crystal; space group; theory; remark; result
K2MnP2S7; P-1, no. 2; r²SCAN+rVV10; -; magnetic moment per atom 0.00 μB per atom
KHgOCl; Pmma; r²SCAN+rVV10; -; "main component Vzz of the EFG tensor at K -1.74 ×10²¹ V/m²; asymmetry parameter of the electric field gradient at K 0.55; magnitude of CQ(K) 2.54 MHz; highest K NQR frequency 1.33 MHz; main component Vzz of the EFG tensor at O -13.9 ×10²¹ V/m²; asymmetry parameter of the electric field gradient at O 0.43"
MnPd4In3; P4/mmm; r2SCAN; -; "reflectance dip wavelength 540 nm; reflectivity at the dip wavelength 42 %"
C14H16N2O2S; P-1, no. 2; r²SCAN+rVV10 shifted to the HSE06 gap; -; "589 nm refractive index for polarization 49° off the c-axis 1.74; 589 nm refractive index for polarization 48° off the c-axis 1.88; n(589 nm) at 24° from the a axis 1.97"
Sr8Al3; P-1, no. 2; r2SCAN; -; V/N 39.5 A^3/atom
ZrMo6S8; R-3, no. 148; r2SCAN; -; "mean Zr Bader volume 14.5 Å³; mean Mo Bader volume 13.1 Å³; mean S Bader volume 21.1 Å³"
Ca4Pd3Si; Pmm2; r2SCAN; metallic, and in good metals electrons carry most of the heat; "Pugh's ductility index (B/G) 2.40; speed of sound (longitudinal) 4.13 km/s; transverse elastic wave velocity vt 2.14 km/s; mean sound velocity vm 2.39 km/s; Debye temperature 246 K; minimum lattice thermal conductivity 0.56 W m⁻¹ K⁻¹"
Mg3Ru2ZnSn3; P-62m, no. 189; r2SCAN; -; "CIELAB lightness 75; a* 1; colour coordinate b* -1; CIELAB chroma C* 2"